[r2SCAN+rVV10] bare Ru(0001) slab, Si atom (in C2H6FSi; bonded to F and 2 C, and to Ru of the surface) of reacted SiMe3F (split into C2H6FSi (on Ru) and CH3 (on Ru)), surface coverage 0.99 nm⁻² (remark: other products may be lower): Si-F bond distance = 1.68 Å, Si-C bond distance = 1.88 Å, bond length between adsorbate Si and surface Ru = 2.43 Å, height relative to the topmost heavy atom of the surface before adsorption = 2.3 Å
[r2SCAN+rVV10] a-Al2O3 with OH coverage of 7.2 nm⁻², Si atom (bonded to F and 3 C) of intact adsorbed SiMe3F, surface coverage 0.90 nm⁻² (remark: one small patch, and a learned potential made the glass; the surface is metastable, as it has a lower form): Si-F bond distance = 1.67 Å, shortest Si–C bond = 1.84 Å, maximum bond distance r_max(Si–C) = 1.85 Å, height relative to the topmost heavy atom of the surface before adsorption = 1.1 Å
[r2SCAN+rVV10] α-cristobalite SiO2(101) with 4.9 F per nm², surface Si atom (bonded to F and 3 O, and to N of the adsorbate; 1.2 Å below the adsorbate-free surface's top heavy atom) beside intact adsorbed SiMe3(NMe2), coverage 0.61 per nm²: Si-F bond distance = 1.62 Å, shortest Si–O bond = 1.64 Å, maximum bond distance r_max(Si–O) = 1.70 Å, Si–N bond length to the adsorbate = 2.07 Å